Calculated properties

compound	system	functional	lowest zone-center optical phonon frequency (negative if imaginary) [cm⁻¹]
2H-SiGe	uniaxial strain ε = -1.5% along [1-100]	GFN1-xTB (tight binding)	61.82